formula, symmetry, functional, result
trigonal InAlNAs, P3m1, WC, calculated electronic band gap 0.0 eV
trigonal Cd₃MgSe₃Te, P3m1, DFT-PBEsol, directionally averaged hole effective mass (harmonic mean) 0.298 mₑ; Voigt–Reuss–Hill shear modulus 13.73 GPa; Hill Young's modulus E_H 37.57 GPa; C11 66.76 GPa; C12 39.98 GPa